{"formula": "amorphous InGaZnO4 (cooled at 270 K/ps)", "case": "O atom (bonded to 3 In and 1 Zn; 3.00 Å from the defect) at interstitial H (charge -1; as a hydroxyl; nearest metals In at 2.5 Å, In at 2.5 Å, In at 2.8 Å, Zn at 2.8 Å and In at 3.0 Å)", "xc": "r2SCAN", "remark": "such values missed their lab check; a learned potential made the glass; metals trap two of the electrons, and in HSE06 such forms are almost never as stable as charge +1", "nuclear quadrupole coupling constant C_Q of ¹⁷O [MHz]": 2.37, "electric field gradient asymmetry parameter": 0.79}